First-principles data

## orthorhombic RuRh₅ (space group Cmmm)
PBEsol results
bulk modulus: 304 GPa

## monoclinic Ag₂Al₂S₃Se (space group C2)
MACE-MPA-0+D3(BJ) (machine-learned potential) results
bulk modulus: 62 GPa